| formula | space group | theory | remark | energy of mixing from AlP and GaP in the F-43m structure [meV/atom] |
|---|---|---|---|---|
| AlGa3P4 | No. 215 | PBE0 | doubtful: it includes the strain energy of another functional's geometry | 1.921 |
| AlGaP2 | No. 115 | GFN1-xTB (tight binding) | - | -46.38 |